{"formula": "isolated platinum adatom on TiN(111) with NH groups filling all nitrogen sites of the next growth layer", "xc": "r2SCAN+rVV10", "remark": "this method missed its lab check on metal adatoms; a lower site may have been missed; the adatom is metastable, as it's lower once it enters or rearranges the surface; it has partly or wholly broken a bond of the surface; an idealized termination", "adsorption energy from the free atom (negative if bound) [eV]": -2.229}
{"formula": "isolated Ag adatom on Rh(111) under 1.5% biaxial tensile strain", "xc": "DFT-PBEsol", "remark": "the same calculation in r2SCAN+rVV10 missed its lab check on metal adatoms", "adsorption energy from the free atom (negative if bound) [eV]": -2.807}
{"formula": "Co adatom on Zn(0001)", "xc": "DFT-PBEsol", "remark": "the same calculation in r2SCAN+rVV10 missed its lab check on metal adatoms; the adatom is metastable, as it's lower once it enters or rearranges the surface; functionals disagree on its spin", "adsorption energy from the free atom (negative if bound) [eV]": -3.051}
{"formula": "single sulfur adatom on a bare InAs(110) surface", "xc": "rev-vdW-DF2", "remark": "not checked against measurements", "adsorption energy from the free atom (negative if bound) [eV]": -3.185}
{"formula": "a single Al adatom on graphene under 3% of biaxial tension", "xc": "DFT-PBEsol", "remark": "the same calculation in r2SCAN+rVV10 missed its lab check on metal adatoms", "adsorption energy from the free atom (negative if bound) [eV]": -1.509}
{"formula": "single tantalum adatom on a bare GaN(10-10) surface", "xc": "DFT-PBEsol", "remark": "the same calculation in r2SCAN+rVV10 missed its lab check on metal adatoms; the adatom is metastable, as it's lower once it enters or rearranges the surface", "adsorption energy from the free atom (negative if bound) [eV]": -6.537}
{"formula": "a single Au adatom on Al(111) under 3% of biaxial compression", "xc": "r2SCAN+rVV10", "remark": "this method missed its lab check on metal adatoms", "adsorption energy from the free atom (negative if bound) [eV]": -3.473}
{"formula": "isolated Zn atom adsorbed on the clean α-Al2O3(0001) surface", "xc": "DFT-PBEsol", "remark": "the same calculation in r2SCAN+rVV10 missed its lab check on metal adatoms", "adsorption energy from the free atom (negative if bound) [eV]": -0.315}